| crystal | symmetry | method | result |
|---|---|---|---|
| MnRhTiS4 | Cm | DFT-r2SCAN | Mn 3d PDOS at E_F (states/eV/Mn atom) 0.21; Rh 4d PDOS at E_F (states/eV/Rh atom) 0.51; Ti 3d PDOS at E_F (states/eV/Ti atom) 0.53; S 3p PDOS at E_F (states/eV/S atom) 0.12 |
| Li3Np2PuSe6 | C2/m | DFT-r2SCAN | density of states effective mass for electrons 9.1 m_e; CB effective density of states at 300 K 6.9e+20 per cm³; ΔE to next CB (same spin) 0.01 eV; energy separation to the opposite-spin conduction band minimum 0.81 eV; m_h* 1.0 m_e; DOS effective mass m*_DOS (holes) 1.9 m_e |
| SrNiC2 | Amm2 | DFT-r2SCAN | mean Bader atomic volume of strontium 16.9 Å^3; mean Bader atomic volume of nickel 14.4 Å^3; mean Bader atomic volume of carbon 12.4 Å^3 |
| Y3Ni2PdIn3 | P-62m | DFT-r2SCAN | average imaginary part of the interband relative permittivity (800–2500 nm) 26 |
| Na5Sm4Si4O16F | I-4 | DFT-r2SCAN | bulk modulus K 109 GPa |
| Zn3Sb2 | P-421m | DFT-r2SCAN | N(E_F) with SOC 0.06 per eV per atom |
| Cs2LiInAs2 | Ibam | r²SCAN+rVV10 | VB1–VB2 splitting 0.09 eV |
| Y2Rh3IrSi4 | P-4m2 | DFT-r2SCAN | ρλ along the worst axis 24.7 ×10⁻¹⁶ Ω m² |
| CaZnH4 | Cmcm | DFT-r2SCAN | VB1–VB2 splitting 0.10 eV |
| CePuAl4 | F-43m | DFT-r2SCAN | Im ε_inter at ħω = 0.5 eV 75; Im ε_inter at ħω = 0.75 eV 72; Im ε_inter at ħω = 1 eV 53; Im ε_inter at ħω = 1.25 eV 34; Im ε_inter at ħω = 1.5 eV 25; Im ε_inter at ħω = 2 eV 23 |
| GdY3V4O16 | C222 | DFT-r2SCAN | atomic volume 13.4 A^3/atom |
| SnSb3 | Pmm2 | r²SCAN+rVV10 | tin electric field gradient (V_zz) 2.64 ×10²¹ V/m²; η of the EFG at Sn 0.00 |
| ErMgSn | I4/mmm | DFT-r2SCAN | Er 5d PDOS at E_F (states/eV/Er atom) 0.56; Sn 5s PDOS at E_F (states/eV/Sn atom) 0.010; Sn 5p PDOS at E_F (states/eV/Sn atom) 0.22 |
| Cd2PdO4 | Pbam | DFT-HSE06 | calculated E_gap 2.01 eV |
| HoInTe2 | R-3m | r²SCAN+rVV10 | interband absorption edge 1.68 eV; fraction of incident sunlight absorbed by an opaque specimen 64 %; light transmittance τ_v of a 10 nm layer 44 %; hyperbolic bandwidth 0.00 eV; average imaginary part of the interband relative permittivity (800–2500 nm) 0.04 |
| HgFeNpO6 | P42nm | r²SCAN+U shifted to the HSE06 gap | refractive index extrapolated to infinite wavelength 2.55; ion-clamped dielectric constant 6.48; refractive index at 589 nm 2.90; Δn(λ → ∞) 0.019; birefringence at 589 nm 0.069; photon energy at which the direct absorption coefficient reaches 1 μm⁻¹ 2.07 eV |